Calculated properties

- AgTlKI₃ (P2₁/m, No. 11): r2SCAN+rVV10 Bader partial charge averaged over K sites 0.81 e, Bader partial charge averaged over Tl sites 0.62 e, Bader partial charge averaged over Ag sites 0.30 e, Bader partial charge averaged over I sites -0.58 e